Simulation summary

According to PBEsol on HSE06 geometries, Hf on In's site next to a vacancy of Ga in InGaZnO4 in P2/m (Ga and Zn ordered in rows, charge -1, spin 1/2, on the In site with 6 O at a mean 2.19 Å, about C1 symmetry, nucleus: Zn with 4 O at 1.95 to 2.00 Å, 1.96 Å from the atom with the most spin, the lower in isotropic coupling's size of 2 such) (remark: the isotropic part lacks core polarization) has an isotropic ⁶⁷Zn hyperfine coupling a of -15.3 MHz and an axial ⁶⁷Zn hyperfine coupling b (A∥ = a + 2b) of -2.42 MHz.
According to DD-PBE0 on HSE06 geometries, a pair made of F on the O site and a vacant Zn site in zinc(II) oxide (charge +1, spin 1, about Cs symmetry, nucleus: Zn with 4 O at 1.94 to 2.01 Å, 2.01 Å from the atom with the most spin, mean of 2 alike, the higher in isotropic coupling's size of 2 such) (remark: the isotropic part lacks core polarization) has an isotropic ⁶⁷Zn hyperfine coupling a of -9.56 MHz and an axial ⁶⁷Zn hyperfine coupling b (A∥ = a + 2b) of -0.96 MHz.